Calculated properties

At the transition-state theory on r2SCAN+rVV10 level, the reaction [C5H7O2]* + HfCpCl3 → Cl* + [C5H7O2]Hf(C5H5)Cl2* (HfCpCl3 = trichloro(cyclopentadienyl)hafnium) at a full inhibitor layer of acetylacetone (enol) (bound by Hacac + OH* → C5H7O2* + H2O; 3.3 per nm²) on amorphous HfO2 with 6.7 OH per nm² (1.19 nm² cell, gas at 10 Pa) (remark: not checked against measurements; from a constrained structure, not a true saddle; one patch of a glass that a learned potential made; the true top may be higher; with estimated vibrations) shows an activation energy for reaction out of the adsorbed state from the Arrhenius equation at 250 °C of 1.36 eV, a lg(A/s⁻¹) for the forward reaction of the adsorbed reactant, T = 250 °C of 12.0, a log k (base 10, k in s⁻¹) for the surface reaction from the adsorbed state at 250 °C of -1.1 and a log10 of the forward rate per site in s⁻¹ at 250 °C, ignoring the reverse reaction of -10.3.